We ran rVV10 on HMnCl₃ (P1̄, #2) (remark: not the ground state) and found that its volume is 20.7 Å³ per atom.

When Zn₂₀Fe₂Ti (Fd3̄m, #227) is calculated with SevenNet-0 (machine-learned potential), the Poisson's ratio (Hill average) is 0.385, the longitudinal speed of sound in a polycrystal is 4.153 km/s, the transverse speed of sound in a polycrystal is 1.797 km/s and the elastic Debye temperature is 247.9 K.

We ran PBEsol on the BiSc₂La₂Sb(100) surface (I4mm, #107) (4.5 Å thick film) and found that its surface energy is 1.06 J/m².

When the Bi_Ge defect (site 6 of 6) in SnSi₆CGe₆ (Cm, #8) (sublattice concentration 1/18) is calculated with PET-OMat-S (machine-learned potential), the substitution energy is 1.21 eV.

We ran HSE06 on Cd₂KRbP₂ (P3̄m1, #164) and found that its lattice constant a is 4.413 Å, its lattice constant c is 10.43 Å, its density is 3.884 g/cm³, its mean distance to the nearest neighbour is 2.912 Å and its mean distance from P to its 3 nearest neighbours is 2.548 Å.

When the (11-20) surface of Zr2C (R-3m) (6.6 Å film) is calculated with r²SCAN+rVV10, the density of states within about 0.2 eV of the Fermi level is 0.898 states/eV per atom.

We ran MACE-MPA-0 (machine-learned potential) on Co₂V₃Ta (Fmm2, #42) and found that its volume is 13.4 Å³ per atom.

When the USiSe(100) surface (I4/mmm, #139) (3.9 Å thick film) is calculated with LDA, the density of states within about 0.2 eV of the Fermi level is 2.673 states/eV per atom, the spin polarisation near the Fermi level is 86.96 % and the largest spin moment on one atom is 1.696 μB.

We ran mBEEF on ZnAlNO (Pca21) and found that its calculated band gap is 2.92 eV.

When Sr2IrN2 (I4/mmm) is calculated with PBEsol, the elastic constant C33 is 206.4 GPa, the elastic constant C44 is 32.45 GPa, the Poisson's ratio (Hill average) is 0.267, the longitudinal speed of sound in a polycrystal is 4.360 km/s, the transverse speed of sound in a polycrystal is 2.458 km/s and the elastic Debye temperature is 307.8 K.

We ran LDA on a nanosheet of SnW₂TaS₈ (Cm, #8) (1 monolayer) and found that its work function is 6.10 eV.

When Ir8Te9S3 (P1) is calculated with r²SCAN, the energy of formation is -0.25 eV per atom.

We ran HSE06 on In₂AgAuTe₄ (Fmm2, #42) and found that its calculated band gap is 0.31 eV.

We ran HISS on the Si_Ga defect (site 4 of 4) in Al₃Ga₄ScN₈ (Cm, #8) (sublattice concentration 1/8) and found that its calculated widest gap near the Fermi level is 3.967 eV, its calculated gap between filled and empty levels is 1.001 eV, its net spin moment of the cell is 1 μB and its largest spin moment on one atom is 0.160 μB.

We ran LDA on the Ru₃Ta₂(110) surface (I4/mmm, #139) (8.9 Å thick film) and found that its density of states within about 0.2 eV of the Fermi level is 0.998 states/eV per atom.

We ran TASK on the Al_As⁰ defect in AlGa₃As₂Sb₂ (Cmm2, #35) (32-site supercell) (remark: doubtful) and found that its net spin moment of the cell is 0.296 μB and its largest spin moment on one atom is 0.027 μB.